Relaxed structures from a DFT study of an ordered monolayer of the phosphonic acid C18H39O3P (R-PO(OH)2 → RPO3* + H2, R = octadecyl) on bare NiAl(110)

They can include metastable forms, forms that only their symmetry keeps from distorting, and reference structures, such as a clean host or a free molecule. Many lattices were held, and may come from another functional. Learned potentials proposed many of the starting structures, and made any amorphous part.

A slab (8 Al, 18 C, 37 H, 8 Ni, 3 O and 1 P atoms), relaxed in rev-vdW-DF2 with the first 8 atoms held:
75
Lattice="-2.8575 4.0411 0 -2.8575 -4.0411 0 0 0 54" pbc="T T F"
Ni -2.857 -2.02 1
Al -4.286 0 1
Al -1.429 0 1
Ni -2.857 2.021 1
Al -1.429 -2.021 3.021
Ni -2.857 0 3.021
Ni 0 0 3.021
Al -1.429 2.021 3.021
Al -4.281 -0.011 4.987
Al -1.432 0.035 4.982
Ni -2.823 -2.011 5.16
Ni -2.918 2.034 5.195
Ni -2.849 0.02 6.844
Ni -2.83 -3.999 6.855
Al -4.29 -1.944 7.229
Al -4.285 1.961 7.669
O -2.139 -0.641 8.69
O -1.371 1.74 9.085
O -3.827 1.168 9.344
P -2.384 0.653 9.528
H -3.042 3.338 10.931
C -2.133 0.21 11.247
H -2.723 -0.714 11.388
H -2.968 -3.106 11.571
C -0.67 -0.016 11.647
H -2.601 0.99 11.872
H -4.297 -1.388 12.898
H -1.114 -1.554 13.095
C -0.587 -0.579 13.067
C -4.881 -0.759 13.597
H -4.367 0.222 13.618
H -1.151 0.078 13.758
H -2.831 -2.167 14.842
H -2.495 1.672 14.961
C -1.987 2.657 14.991
C -3.433 -1.562 15.548
H -2.93 -0.576 15.601
H -2.583 3.277 15.689
H -4.245 1.055 16.78
C -3.408 -2.219 16.927
H -1.05 0.834 16.868
C -2 -2.399 17.492
H -4.016 -1.621 17.632
H -1.504 -1.41 17.567
H -2.813 0.204 18.721
H -5.329 -0.028 18.781
C -4.837 0.962 18.86
C -3.432 0.785 19.433
H -2.942 1.776 19.516
H -2.597 -2.496 19.57
H -3.91 -0.891 20.712
H -1.394 -0.661 20.671
C -3.419 0.099 20.797
C -2.017 -0.08 21.379
H -4.04 0.679 21.507
H -1.526 0.91 21.466
H -2.849 2.506 22.641
H -2.506 -1.756 22.655
C -2.015 -0.766 22.743
C -3.476 3.094 23.338
H -2.642 -0.185 23.447
H -0.126 0.042 23.424
H -3.982 1.427 24.62
H -1.468 1.646 24.639
C -3.492 2.418 24.708
C -2.104 2.242 25.323
H -1.271 -1.037 25.398
H -4.469 -0.81 25.404
H -2.624 0.591 26.612
H -2.944 -3.224 26.651
C -2.132 1.578 26.699
C -3.6 -2.631 27.311
H -2.77 2.174 27.378
H -3.114 -1.652 27.462
H -0.785 0.904 28.287

A slab (8 Al, 18 C, 37 H, 8 Ni, 3 O and 1 P atoms), relaxed in rev-vdW-DF2 with the first 8 atoms held:
75
Lattice="-2.8575 4.0411 0 -2.8575 -4.0411 0 0 0 54" pbc="T T F"
Ni -2.857 -2.02 1
Al -4.286 0 1
Al -1.429 0 1
Ni -2.857 2.021 1
Al -1.429 -2.021 3.021
Ni -2.857 0 3.021
Ni 0 0 3.021
Al -1.429 2.021 3.021
Al -1.437 -0.003 4.95
Al -4.258 -0.009 5.051
Ni -2.849 -2.026 5.161
Ni -2.86 2.013 5.158
Ni -0.106 -0.018 6.839
Ni -2.691 -0.002 6.939
Al -4.308 -1.978 7.25
Al -4.325 1.949 7.287
O -4.661 -1.263 8.907
O -2.441 -0.004 8.958
O -4.624 1.31 9
P -3.896 -0.002 9.442
H -3.143 3.097 11.118
C -3.992 -0.128 11.231
H -3.413 -1.036 11.48
H -3.086 -3.315 11.671
H -3.457 0.729 11.675
C -5.429 -0.249 11.76
H -1.736 -1.565 13.106
C -2.596 3.302 13.209
H -2.064 2.331 13.262
C -1.146 -0.912 13.779
H -1.67 0.064 13.785
H -4.874 -0.048 13.852
H -3.164 -2.299 15.084
C -1.151 -1.505 15.188
H -3.493 1.555 15.168
C -2.552 -1.684 15.773
H -3.058 -0.7 15.827
H -3.405 3.175 15.862
H -1.714 0.942 17.049
H -4.906 0.725 17.098
C -2.55 -2.329 17.158
C -1.091 1.533 17.748
H -1.932 -1.723 17.848
H -4.443 -1.52 17.828
H -0.595 -0.132 19.035
H -3.113 0.1 19.012
C -1.087 0.858 19.119
C -2.483 0.68 19.714
H -3.317 -2.597 19.818
H -2.972 1.67 19.808
H -1.987 -1.001 20.982
H -4.503 -0.763 20.982
C -2.474 -0.009 21.078
C -3.867 -0.187 21.682
H -1.84 0.568 21.778
H -4.353 0.804 21.782
H -3.361 -1.871 22.941
C -3.848 -0.881 23.043
H -3.02 2.403 22.961
H -3.21 -0.305 23.741
C -2.379 2.979 23.657
H -2.866 3.969 23.762
H -1.866 1.293 24.909
H -4.378 1.53 24.968
C -2.347 2.285 25.018
H -4.554 -1.183 25.706
C -3.727 2.11 25.651
H -1.354 -0.94 25.756
H -3.202 0.434 26.905
H -2.879 -3.36 26.989
C -3.683 1.424 27.017
C -2.208 -2.784 27.648
H -3.03 2.003 27.694
H -2.683 -1.804 27.824
H -5.012 0.734 28.615

A slab (8 Al, 18 C, 37 H, 8 Ni, 3 O and 1 P atoms), relaxed in rev-vdW-DF2 with the first 8 atoms held:
75
Lattice="-2.8575 4.0411 0 -2.8575 -4.0411 0 0 0 54" pbc="T T F"
Ni -2.857 -2.02 1
Al -4.286 0 1
Al -1.429 0 1
Ni -2.857 2.021 1
Al -1.429 -2.021 3.021
Ni -2.857 0 3.021
Ni 0 0 3.021
Al -1.429 2.021 3.021
Al -4.283 0.033 4.983
Al -1.434 -0.013 4.986
Ni -2.891 -2.013 5.158
Ni -2.797 2.032 5.195
Ni -2.866 0.018 6.844
Ni -0.028 0.04 6.855
Al -1.425 -1.947 7.23
Al -1.43 1.954 7.672
O -3.575 -0.646 8.687
O -4.345 1.733 9.087
O -1.889 1.163 9.348
P -3.332 0.647 9.529
H -2.68 3.335 10.928
C -3.584 0.197 11.246
H -2.997 -0.73 11.38
H -2.745 -3.114 11.582
C -5.046 -0.026 11.648
H -3.112 0.971 11.875
H -1.425 -1.383 12.903
C -5.124 -0.6 13.064
H -1.749 2.46 13.079
C -0.827 -0.769 13.605
H -1.329 0.218 13.642
H -4.548 0.045 13.755
H -2.886 -2.158 14.856
H -3.223 1.638 14.941
C -3.715 2.63 14.991
C -2.264 -1.576 15.564
H -2.749 -0.583 15.642
H -3.1 3.231 15.689
H -4.653 0.79 16.848
H -1.454 1.045 16.802
C -2.28 -2.257 16.931
C -3.682 -2.426 17.513
H -1.654 -1.68 17.639
H -4.164 -1.432 17.609
H -2.867 0.18 18.749
H -0.354 -0.077 18.775
C -0.834 0.917 18.872
C -2.235 0.747 19.46
H -3.06 -2.556 19.583
H -2.714 1.741 19.56
H -1.761 -0.949 20.717
H -4.274 -0.693 20.699
C -2.241 0.045 20.817
C -3.64 -0.126 21.408
H -1.607 0.612 21.528
H -4.119 0.868 21.509
H -3.159 -1.819 22.665
H -2.815 2.47 22.661
C -3.64 -0.826 22.766
C -2.179 3.043 23.364
H -3.005 -0.258 23.473
H -5.518 -0.005 23.463
H -1.689 1.356 24.625
H -4.2 1.599 24.649
C -2.169 2.35 24.726
C -3.558 2.181 25.34
H -4.383 -1.119 25.422
H -1.184 -0.868 25.432
H -2.737 -3.273 26.65
H -3.058 0.509 26.611
C -3.538 1.501 26.709
C -2.074 -2.699 27.318
H -2.893 2.082 27.395
H -2.546 -1.716 27.485
H -4.896 0.821 28.288

A slab (20 Al, 36 C, 74 H, 20 Ni, 6 O and 2 P atoms), relaxed in rev-vdW-DF2 with the first 20 atoms held:
158
Lattice="2.8575 8.0821 0 -5.7149 4.0411 0 0 0 54" pbc="T T F"
Ni -2.857 2.021 1
Ni 0 2.021 1
Al -4.286 4.041 1
Al -1.429 4.041 1
Al 1.429 4.041 1
Ni -2.857 6.062 1
Ni 0 6.062 1
Al -1.429 8.082 1
Al 1.429 8.082 1
Ni -2.858 10.103 1
Ni 0 0 3.021
Al -1.429 2.021 3.021
Ni -2.857 4.041 3.021
Ni 0 4.041 3.021
Al -4.286 6.062 3.021
Al -1.429 6.062 3.021
Al 1.429 6.062 3.021
Ni -2.857 8.082 3.021
Ni 0 8.082 3.021
Al -1.429 10.103 3.021
Al -4.31 4.025 4.993
Al -1.451 4.042 4.987
Al -4.272 8.077 5.042
Al -1.415 8.064 5.004
Al 1.429 8.08 5.001
Ni -0.001 2.032 5.077
Ni -2.88 6.038 5.106
Ni 0.013 6.037 5.106
Ni -2.83 2.01 5.168
Ni -2.844 10.083 5.166
Ni -0.069 3.827 6.846
Ni -2.916 4.044 6.834
Ni -0.032 0.124 6.907
Ni -2.798 7.932 6.925
Ni 0.022 8.041 6.916
Al 1.507 6.154 7.225
Al -1.449 9.984 7.234
Al -1.332 6.042 7.256
Al -1.5 1.926 7.561
Al -4.259 6.06 7.837
O -0.636 4.825 8.595
O -3.322 4.704 8.831
O 1.701 5.539 8.968
O -1.582 10.5 9.007
O -1.943 2.55 9.314
O -4.623 7.099 9.396
P -3.285 3.291 9.534
P 0.641 4.535 9.469
H -1.245 6.433 10.593
H -5.294 4.844 10.67
H 0.345 7.09 10.994
C 0.214 4.928 11.167
C -3.556 3.652 11.269
C -0.399 6.33 11.299
H -0.487 4.146 11.507
C -4.954 4.245 11.534
H -2.775 4.383 11.545
H -2.825 11.505 11.648
H 1.132 4.827 11.775
H -3.38 2.739 11.861
H -2.269 8.159 12.072
H -1.024 2.176 12.255
H -4.225 5.971 12.586
C -0.896 6.615 12.716
H -0.721 8.766 12.673
C -4.938 5.141 12.772
C -1.506 8.008 12.863
H -1.653 5.856 12.999
C -0.581 1.691 13.146
H -0.065 6.496 13.439
H 1.582 8.958 13.428
H -4.539 4.578 13.637
H -3.429 9.872 13.647
H -2.274 3.807 13.89
H 0.229 3.504 14.001
C -2.127 8.243 14.239
C -0.465 2.691 14.297
H -1.868 10.391 14.294
H -2.937 7.506 14.403
C -2.681 9.654 14.436
C -1.788 3.307 14.748
H -1.37 8.038 15.023
H -2.48 2.502 15.066
H 0.01 2.189 15.162
H 1.096 7.456 15.255
H -3.401 5.466 15.474
H -0.913 5.106 15.573
C -3.318 9.86 15.811
C -1.62 4.312 15.888
H 1.579 5.085 15.949
H 2.669 7.965 15.883
C 1.854 7.23 16.031
C -2.93 4.958 16.337
H -2.569 9.629 16.596
H -3.639 4.166 16.651
H -1.147 3.807 16.753
H -0.096 9.046 16.856
H -4.543 7.107 17.061
H -2.05 6.754 17.162
C 1.233 7.433 17.413
H -1.378 1.5 17.457
C -2.757 5.96 17.477
H 0.425 6.691 17.565
C 0.675 8.839 17.625
C -4.069 6.603 17.925
H -4.775 5.809 18.243
H 1.994 7.218 18.19
H -2.285 5.454 18.341
H -1.266 10.66 18.449
H 0.016 4.697 18.658
H -3.2 8.409 18.742
H -2.546 3.121 19.036
C 0.07 9.053 19.012
C -3.898 7.61 19.062
C -3.348 2.378 19.215
H -0.732 8.31 19.183
C 0.503 4.201 19.519
H -0.192 3.402 19.847
H 0.842 8.851 19.782
H -3.416 7.11 19.924
H -5.283 4.207 20.046
H 1.355 6.024 20.316
H -1.151 6.308 20.285
H -3.7 4.753 20.617
C -1.086 10.685 20.605
C 0.678 5.213 20.651
C -4.501 4.012 20.807
H -1.887 9.942 20.785
C -0.638 5.82 21.136
H -3.167 2.403 21.369
H 1.187 4.722 21.503
H -1.311 5.008 21.474
H -0.747 1.775 21.647
H 0.174 7.671 21.908
H -2.344 7.853 21.967
C -5.084 4.241 22.201
H -4.881 6.397 22.19
C -0.459 6.835 22.265
C 0.051 1.6 22.398
H -3.015 11.57 22.395
C -1.778 7.392 22.8
H -4.299 4.061 22.962
H 0.098 6.364 23.098
H -2.404 6.556 23.171
H -1.939 3.393 23.26
H -0.987 9.264 23.532
H -3.504 9.444 23.654
C -0.517 1.829 23.799
H -0.365 4.007 23.816
C -1.596 8.424 23.913
H -1.284 1.06 24.008
C -1.121 3.222 23.98
H 0.285 1.671 24.544
C -2.922 8.957 24.454
H -1.012 7.97 24.736
H -3.539 8.14 24.865
H -1.534 3.359 24.992
H -2.769 9.699 25.253

A slab (20 Al, 36 C, 74 H, 20 Ni, 6 O and 2 P atoms), relaxed in rev-vdW-DF2 with the first 20 atoms held:
158
Lattice="-8.5724 8.0821 0 -2.8575 -4.0411 0 0 0 54" pbc="T T F"
Ni -2.857 -2.02 1
Al -4.286 0 1
Al -1.429 0 1
Ni -8.572 2.021 1
Ni -5.715 2.021 1
Ni -2.858 2.021 1
Al -10.001 4.041 1
Al -7.144 4.041 1
Al -4.286 4.041 1
Ni -8.572 6.062 1
Al -4.286 -2.021 3.021
Al -1.429 -2.021 3.021
Ni -5.715 0 3.021
Ni -2.857 0 3.021
Ni 0 0 3.021
Al -7.144 2.021 3.021
Al -4.286 2.021 3.021
Ni -8.572 4.041 3.021
Ni -5.715 4.041 3.021
Al -7.144 6.062 3.021
Al -7.129 0.01 4.985
Al -4.296 -0.024 5.012
Al -1.46 -0.023 5.001
Al -7.115 4.036 4.989
Ni -8.577 2.037 5.06
Ni -5.666 2.016 5.061
Al -9.993 4.041 5.105
Ni -2.9 -2.054 5.156
Ni -2.901 2.019 5.154
Ni -8.568 6.043 5.179
Ni -0.17 -0.055 6.921
Ni -5.739 -0.045 6.877
Ni -2.888 0.027 6.914
Ni -5.629 3.989 6.906
Ni -8.352 4.053 6.953
Al -7.116 1.994 7.088
Al -7.053 6.046 7.229
Al -1.506 -2.042 7.276
Al -4.318 -2.095 7.354
Al -4.344 2.112 7.872
O -7.663 7.006 8.699
O -5.301 0.742 8.771
O -8.171 3.865 9.045
O -10.157 5.482 9.031
O -4.157 -1.512 9.141
P -9.64 4.072 9.424
P -5.273 -0.569 9.645
O -3.787 2.767 9.556
H -5.999 1.847 10.879
C -9.952 3.804 11.176
C -4.942 0.003 11.309
H -3.898 0.366 11.282
H -11.049 3.718 11.276
H -1.667 -1.382 11.414
H -9.532 2.8 11.376
C -5.892 1.14 11.72
H -6.901 0.732 11.919
H -8.362 5.119 11.867
H -4.978 -0.852 12.006
C -9.389 4.838 12.161
C -1.675 -1.986 12.342
H -6.27 3.784 12.348
H -2.731 -2.289 12.493
H -4.336 2.234 12.731
H -2.013 0.753 12.912
C -5.376 1.911 12.932
H -9.293 4.343 13.145
C -6.227 3.138 13.248
H -7.271 2.826 13.447
H -8.718 7.2 13.416
C -1.209 -1.159 13.544
C -2.028 0.105 13.812
H -5.324 1.248 13.818
H -6.547 5.842 13.844
H -3.089 -0.169 13.97
H -4.646 4.233 14.239
C -5.697 3.942 14.433
H -9.808 6.284 14.45
H -5.247 -1.237 14.475
C -6.518 5.191 14.741
H -3.324 -2.846 14.845
H -7.57 4.904 14.935
C -1.518 0.895 15.02
H -5.664 3.295 15.332
C -2.351 2.133 15.357
H -9.709 3.843 15.359
H -3.399 1.831 15.549
H -7.791 2.242 15.735
H -1.492 0.226 15.904
C -8.84 1.945 15.93
H -5.587 0.768 16.053
C -9.669 3.187 16.251
H -3.633 -0.81 16.362
H -7.86 6.931 16.449
C -4.675 -1.129 16.562
H -5.946 5.33 16.823
C -5.52 0.092 16.928
H -9.997 5.883 16.868
H -6.56 -0.229 17.137
H -8.083 4.28 17.241
H -4.616 -1.808 17.437
C -9.132 3.983 17.439
H -5.88 2.771 17.601
C -9.961 5.225 17.759
H -3.938 1.19 17.922
H -2.438 -3.155 17.953
C -4.98 0.874 18.127
H -9.092 3.328 18.332
H -1.719 -0.162 18.394
C -5.822 2.1 18.482
H -6.864 1.785 18.686
H -8.379 6.314 18.759
H -4.92 0.203 19.007
C -9.428 6.016 18.952
H -6.171 4.785 19.131
C -1.685 -0.826 19.281
H -2.734 -1.124 19.471
H -4.242 3.198 19.479
C -5.287 2.888 19.679
H -9.39 5.354 19.841
H -2 1.867 19.931
C -6.127 4.119 20.017
H -7.173 3.808 20.208
H -2.955 -3.796 20.289
C -1.149 -0.046 20.48
H -5.237 2.222 20.564
H -9.337 2.765 20.643
C -1.967 1.199 20.816
H -3.018 0.909 21.009
H -7.417 1.178 21.03
C -5.607 4.911 21.216
H -1.118 -0.712 21.365
H -5.143 -0.153 21.485
C -9.31 2.104 21.532
H -7.501 5.834 21.704
H -3.233 -1.769 21.818
C -4.282 -2.067 22.016
H -5.572 4.253 22.106
H -9.693 4.783 22.138
C -5.104 -0.828 22.364
H -3.294 2.916 22.561
H -7.768 3.22 22.569
C -8.816 2.904 22.738
H -1.384 1.304 22.897
C -9.676 4.132 23.033
H -5.465 1.864 23.062
H -10.723 3.813 23.19
H -3.519 0.249 23.366
C -4.563 -0.058 23.569
H -8.792 2.248 23.631
C -5.404 1.17 23.917
H -8.158 5.275 24.106
H -6.436 0.881 24.177
C -9.198 4.934 24.242
H -4.516 -0.737 24.44
H -9.824 5.825 24.41
H -4.986 1.725 24.771
H -9.229 4.325 25.159

A slab (20 Al, 36 C, 74 H, 20 Ni, 6 O and 2 P atoms), relaxed in rev-vdW-DF2 with the first 20 atoms held:
158
Lattice="2.8575 8.0821 0 -5.7149 4.0411 0 0 0 54" pbc="T T F"
Ni -2.857 2.021 1
Ni 0 2.021 1
Al -4.286 4.041 1
Al -1.429 4.041 1
Al 1.429 4.041 1
Ni -2.857 6.062 1
Ni 0 6.062 1
Al -1.429 8.082 1
Al 1.429 8.082 1
Ni -2.858 10.103 1
Ni 0 0 3.021
Al -1.429 2.021 3.021
Ni -2.857 4.041 3.021
Ni 0 4.041 3.021
Al -4.286 6.062 3.021
Al -1.429 6.062 3.021
Al 1.429 6.062 3.021
Ni -2.857 8.082 3.021
Ni 0 8.082 3.021
Al -1.429 10.103 3.021
Al -4.292 4.038 4.982
Al -1.439 4.029 5.001
Al 1.401 4.045 4.966
Al -1.411 8.077 5.044
Al 1.429 8.053 5.033
Ni -2.819 2 5.135
Ni -2.857 6.066 5.097
Ni -2.858 10.067 5.09
Ni 0.033 2.001 5.153
Ni -0.043 6.049 5.186
Ni -0.001 3.997 6.839
Ni -2.978 7.89 6.835
Ni -2.903 4.13 6.891
Ni -2.827 12.093 6.927
Ni 0.048 7.912 6.984
Al -1.379 10.201 7.085
Al -1.434 1.933 7.237
Al 1.554 6.034 7.316
Al -4.344 5.954 7.589
Al -1.415 5.965 7.75
O -0.891 9.159 8.544
O -0.399 4.67 8.771
O -3.364 8.962 8.777
O -1.565 2.415 9.044
O -4.774 6.578 9.351
O -1.802 6.933 9.36
P -2.019 8.458 9.382
P -0.395 3.293 9.543
H -1.376 11.074 10.354
H 0.372 5.622 10.871
H -3.019 10.87 10.978
C -1.809 9.065 11.056
C -0.707 3.78 11.248
H -1.766 4.102 11.23
C -1.965 10.588 11.155
H -0.78 8.765 11.331
C 0.186 4.939 11.718
H -2.497 8.529 11.731
H -0.637 2.899 11.908
H -3.978 5.061 11.865
H 1.166 4.541 12.03
H 0.685 7.539 12.394
H -1.414 6.132 12.533
C -1.498 11.107 12.514
H 0.131 0.76 12.553
H -3.291 2.753 12.656
C -4.516 4.535 12.679
C -0.428 5.747 12.86
C 0.464 6.913 13.283
H -2.052 10.59 13.323
H -3.566 7.05 13.443
H 1.441 6.52 13.622
H -0.621 5.092 13.734
H -1.875 1.495 13.899
C -4.02 5.025 14.039
H 0.514 2.797 14.092
H -1.113 8.182 14.056
H -2.961 4.73 14.169
C -4.145 6.534 14.235
C -0.132 7.787 14.385
H -4.579 4.505 14.842
C 0.777 8.947 14.788
H -3.192 9.033 14.998
H 1.757 8.546 15.109
H -0.338 7.161 15.275
H -1.519 3.516 15.427
H 0.882 4.793 15.63
C -3.664 7.013 15.603
H -0.776 10.229 15.583
H -2.611 6.706 15.748
C -3.781 8.525 15.788
C 0.202 9.819 15.902
C -1.732 2.883 16.311
H -4.243 6.501 16.396
H -2.841 11.033 16.532
H -0.757 2.468 16.631
H -0.004 9.186 16.789
H -1.144 5.523 16.972
H -3.275 4.171 17.112
H 1.233 6.794 17.166
C -3.309 9.016 17.154
C 2.286 6.488 17.325
H -2.257 8.712 17.31
C -2.3 3.752 17.431
C -1.37 4.888 17.852
H -3.893 8.51 17.948
H -5.342 4.963 18.073
H -0.402 4.464 18.179
H -2.515 3.115 18.312
H -0.775 7.525 18.528
H -2.914 6.182 18.642
H 1.585 8.806 18.696
C -2.958 11.027 18.69
H -1.906 10.724 18.846
C -0.221 0.417 18.862
C -1.944 5.758 18.968
C -1.015 6.889 19.403
H 2.174 6.481 19.485
H 0.727 2.931 19.639
H -0.052 6.46 19.741
H -2.171 5.119 19.845
H -0.421 9.524 20.107
C 0.241 0.908 20.232
H -0.925 2.732 20.243
H -2.564 8.184 20.176
C 0.124 2.421 20.416
H -4.424 4.641 20.396
C -1.601 7.755 20.515
H -0.351 0.4 21.018
C -0.678 8.883 20.973
H 1.079 4.923 21.233
H 0.277 8.452 21.327
H -1.843 7.112 21.384
H -2.9 3.396 21.722
H -2.234 10.186 21.71
C 0.574 2.896 21.797
H -0.583 4.726 21.81
C 0.462 4.407 21.995
H -4.094 6.624 21.966
C -1.289 9.743 22.078
H -0.026 2.382 22.573
C -3.228 2.774 22.579
H 1.4 6.918 22.846
H -1.568 9.094 22.931
H -2.306 2.326 23
H -4.79 4.13 23.195
H -2.579 5.393 23.316
C 0.893 4.867 23.388
H -0.265 6.716 23.443
C -3.883 3.672 23.629
C 0.777 6.379 23.58
H -3.78 8.588 23.568
H 0.28 4.347 24.147
C -2.952 4.768 24.146
H -4.23 3.049 24.474
H 1.102 6.69 24.585
H -2.074 4.335 24.654
H -3.461 5.433 24.861

A slab (20 Al, 36 C, 74 H, 20 Ni, 6 O and 2 P atoms), relaxed in rev-vdW-DF2 with the first 20 atoms held:
158
Lattice="-8.5724 8.0821 0 -2.8575 -4.0411 0 0 0 54" pbc="T T F"
Ni -2.857 -2.02 1
Al -4.286 0 1
Al -1.429 0 1
Ni -8.572 2.021 1
Ni -5.715 2.021 1
Ni -2.858 2.021 1
Al -10.001 4.041 1
Al -7.144 4.041 1
Al -4.286 4.041 1
Ni -8.572 6.062 1
Al -4.286 -2.021 3.021
Al -1.429 -2.021 3.021
Ni -5.715 0 3.021
Ni -2.857 0 3.021
Ni 0 0 3.021
Al -7.144 2.021 3.021
Al -4.286 2.021 3.021
Ni -8.572 4.041 3.021
Ni -5.715 4.041 3.021
Al -7.144 6.062 3.021
Ni -2.778 -1.983 4.916
Al -1.418 0.065 5.018
Ni -8.602 1.975 5.009
Al -10.003 4.03 5.027
Al -7.177 4.01 4.99
Al -7.123 0.018 5.122
Ni -2.982 1.973 5.101
Ni -8.555 6.066 5.129
Al -4.345 -0.104 5.197
Ni -5.66 2.015 5.177
Ni -4.113 -2.085 6.886
Ni -8.621 4.024 6.917
Ni -5.911 4.027 6.93
Ni -8.588 7.996 6.948
Ni -2.685 0.011 6.952
Al -7.271 2.016 7.115
Al -1.533 -2.078 7.169
Al -4.061 2.184 7.323
Al -7.2 6.046 7.518
O -4.217 0.733 8.503
O -6.338 -0.703 8.625
Al -3.402 -2.781 9.096
O -7.662 6.212 9.316
O -1.601 -2.245 9.35
P -5.089 -0.214 9.38
O -4.248 -1.397 9.927
P -8.956 6.491 10.098
O -0.655 -0.079 10.315
H -6.355 1.527 10.29
C -5.688 0.779 10.763
H -3.871 1.938 10.87
H -6.323 0.138 11.4
H -8.552 4.643 11.476
C -4.582 1.471 11.572
H -9.549 2.497 11.552
C -8.687 5.717 11.699
H -3.445 -0.328 11.969
H -5.038 2.298 12.151
H -9.583 5.817 12.336
H -1.953 1.617 12.396
C -7.419 6.305 12.35
C -3.819 0.55 12.524
H -10.528 3.224 12.836
H -6.504 4.411 12.852
H -7.635 2.199 12.991
C -2.639 1.256 13.186
H -4.51 0.157 13.296
C -6.722 5.377 13.348
H -1.57 -0.566 13.616
H -2.992 2.158 13.726
H -2.819 -2.707 13.894
C -8.278 1.953 13.861
C -1.868 0.357 14.149
H -7.392 5.143 14.199
H -7.218 0.12 14.327
H -8.504 2.92 14.351
H -5.577 2.031 14.496
C -3.481 -3.019 14.727
C -7.488 1.071 14.829
H -2.532 0.029 14.972
H -3.768 -2.082 15.244
H -8.142 7.268 15.178
C -6.221 1.751 15.351
H -9.362 5.133 15.392
C -11.274 4.17 15.69
H -5.273 4.83 15.685
H -5.113 -0.047 15.829
H -6.499 2.704 15.843
H -3.531 1.915 16.037
C -10.014 4.833 16.237
C -5.417 0.894 16.329
H -0.5 -0.168 16.531
H -1.715 -2.305 16.749
H -8.944 3.005 16.686
C -4.178 1.602 16.879
H -7.314 4.916 16.903
H -6.067 0.589 17.173
C -9.225 3.946 17.198
H -3.063 -0.194 17.348
H -4.487 2.538 17.383
H -4.338 -2.275 17.553
C -7.969 4.618 17.746
C -3.366 0.746 17.852
H -9.877 3.645 18.04
H -6.897 2.796 18.211
H -8.251 5.564 18.252
C -2.123 1.45 18.397
H -5.272 4.715 18.423
H -4.011 0.436 18.697
C -7.181 3.74 18.716
H -5.284 -1.657 18.908
H -1.014 -0.354 18.85
H -2.272 -2.453 19.059
C -5.929 4.419 19.266
C -1.309 0.585 19.359
H -7.837 3.444 19.557
H -4.858 2.6 19.74
H -6.214 5.365 19.767
C -2.918 -2.762 19.903
H -6.09 0.478 19.951
H -1.952 0.274 20.207
C -5.143 3.545 20.241
H -3.213 -1.825 20.414
H -10.387 3.512 20.354
H -8.785 5.445 20.599
C -6.748 0.181 20.793
C -10.687 4.447 20.867
H -5.801 3.252 21.081
H -7.033 1.127 21.296
H -2.82 2.402 21.259
C -9.445 5.135 21.432
H -4.047 0.27 21.491
H -11.339 4.13 21.704
C -5.964 -0.697 21.766
H -8.357 3.321 21.894
H -9.745 6.069 21.943
H -6.76 5.268 22.157
C -4.712 -0.027 22.327
C -8.658 4.257 22.405
H -3.766 3.045 22.603
H -3.668 -1.859 22.795
H -4.994 0.917 22.834
H -1.996 0.042 23.032
C -7.417 4.936 22.984
H -9.323 3.945 23.233
C -3.937 -0.914 23.302
H -6.324 3.117 23.394
H -7.719 5.857 23.518
H -7.563 1.013 23.71
C -2.677 -0.247 23.849
C -6.622 4.037 23.932
H -4.602 -1.197 24.138
H -2.925 0.669 24.409
H -2.123 -0.916 24.527
C -5.383 4.716 24.511
H -7.28 3.704 24.755
H -8.516 1.562 25.104
H -4.815 4.037 25.167

A slab (20 Al and 20 Ni atoms), relaxed in rev-vdW-DF2 with the first 20 atoms held:
40
Lattice="-8.5724 8.0821 0 -2.8575 -4.0411 0 0 0 54" pbc="T T F"
Ni -2.857 -2.02 1
Al -4.286 0 1
Al -1.429 0 1
Ni -8.572 2.021 1
Ni -5.715 2.021 1
Ni -2.858 2.021 1
Al -10.001 4.041 1
Al -7.144 4.041 1
Al -4.286 4.041 1
Ni -8.572 6.062 1
Al -4.286 -2.021 3.021
Al -1.429 -2.021 3.021
Ni -5.715 0 3.021
Ni -2.857 0 3.021
Ni 0 0 3.021
Al -7.144 2.021 3.021
Al -4.286 2.021 3.021
Ni -8.572 4.041 3.021
Ni -5.715 4.041 3.021
Al -7.144 6.062 3.021
Ni -2.821 -2 4.996
Ni -8.589 1.976 5.039
Ni -5.694 2.021 5.041
Ni -2.897 1.963 4.966
Al -9.997 4.024 5.042
Al -7.123 0.003 5.093
Al -1.392 0.037 5.09
Al -7.169 4.012 5.058
Ni -8.588 6.052 5.052
Al -4.356 -0.045 5.21
Ni -4.267 -1.892 6.956
Ni -2.761 0.077 7.012
Ni -5.769 3.922 6.993
Ni -8.626 3.986 7
Al -4.045 2.181 7.135
Ni -8.49 7.936 7.055
Al -1.566 -2.067 7.185
Al -7.161 1.923 7.15
Al -7.145 5.949 7.227
Al -1.302 0.708 8.754
